Computed values

According to r2SCAN, the (21-31) surface of ErIr2Al3 (P6/mmm) has a γ_surf of 1.70 J/m^2.